Calculated properties

MoO2Br2(a) → MoO2Br(a) + Br(a) on Si-terminated t-MoSi2(112) predosed to a coverage of 12.1 O atoms/nm², surface cell area 1.24 nm² by rev-vdW-DF2 (remark: the layer has a lower arrangement that the search missed; the surface itself rearranges; the layer rearranges into a higher form than its reference, and a lower one may exist; may include a further rebuilding of the surface) => r(Mo···Br) of the scissile bond in the transition structure 4.19 Å, ν‡ (magnitude of the imaginary frequency, fixed slab) 40 1/cm, net Bader charge of the adsorbate at the transition state -2.27 e, zero-point energy correction to the forward activation energy 0.02 eV
MoO2Br2(ads) → MoO2Br(ads) + Br(ads) on Mo(110) at a Br precoverage of 5.3 nm⁻², surface cell area 1.12 nm² by rev-vdW-DF2 (remark: the barrier may be too high, as the path starts above the reactants' lowest state; the layer rearranges into a higher form than its reference, and a lower one may exist) => r(Mo···Br) of the scissile bond in the transition structure 3.85 Å, ν‡ (magnitude of the imaginary frequency, fixed slab) 26 1/cm, net Bader charge of the adsorbate at the transition state -2.15 e, zero-point energy correction to the forward activation energy -0.01 eV